crystal; symmetry; case; observed; theory; remark; result
Hg2ZnS2Se; P3m1; (11-20) surface, 8.3 Å film; -; PBE; -; surface formation energy 0.11 J m-2
BN; P-6m2; sheet, 3 layers; BN (cubic, F-43m): electron affinity -0.3 eV; HSE06@PBE; -; E_vac − E_CBM 0.86 eV
α-PbO2-type GeO2; -; neutral H in an interstitial position (H_i), 24-atom simulation cell, Ge-rich chemical potentials; -; PBE+D3(BJ); doubtful: it includes the strain energy of another functional's geometry; formation energy E_f 1.46 eV
β-Ga2Se3; Cc; (010) surface, 6.0 Å film; -; PBE; -; "average nearest-neighbor distance 2.387 angstrom; film thickness t from the outermost nuclear positions 4.127 angstrom; minimum atomic pair distance r_min 2.354 angstrom"
MgCd4STe4; Cm, no. 8; neutral Te vacancy (V_Te) (site 2 of 4), 30-atom supercell; -; PBE; -; "average outward displacement of the defect's nearest neighbors -0.106 angstrom; max. displacement of host atoms 0.853 angstrom"
SiGe (100) surface; Imm2, no. 44; 3.9 Å film with H-terminated surfaces; -; PBE; -; E_vac − E_CBM 2.80 eV
NbWMoSi6; Fmm2, no. 42; -; -; rev-vdW-DF2; doubtful: the average over energy may be far from the value at the Fermi level itself, and can even change the other way; electronic density of states near the Fermi level (within about 0.4 eV) 0.254 states/eV per atom
InGaAl4Sb6; P3m1, no. 156; neutral Al-on-Sb antisite (Al_Sb) (site 4 of 6), 36-atom host supercell, chemical potentials taken from the elemental phases; -; r2SCAN; doubtful: it includes the strain energy of another functional's geometry; formation energy E_f 2.00 eV
zinc blende GaN (110) surface; -; 6.4 Å thick layer; GaN (P63mc): electron affinity 4.1 eV (n-type); PBE; -; E_vac − E_CBM 3.96 eV
PdNiSi2; Pmn21; (100) surface, 5.1 Å film; -; LDA; -; electronic density of states near the Fermi level (within about 0.2 eV) 0.374 states/eV per atom
PtNiSi2; Pmn2_1, no. 31; -; -; r2SCAN+rVV10; -; electronic density of states near the Fermi level (within about 0.4 eV) 0.269 states/eV per atom
PbTiBr6; R3, no. 146; nanosheet, 1L; -; PBEsol; -; computed band gap 1.47 eV